DFT results

A surface O atom (bonded to 3 Ru, and to Ta of the adsorbate; 0.1 Å above the adsorbate-free surface's top heavy atom) beside intact adsorbed TaCl5 on Ru(0001), with a quarter layer of O in hcp hollows (2×2) (coverage 0.99 per nm²) was studied in r2SCAN+rVV10, where its shortest O–Ru bond length equals 2.05 Å, its longest O–Ru bond length equals 2.09 Å and its O(surface)-Ta(adsorbate) bond distance equals 2.01 Å.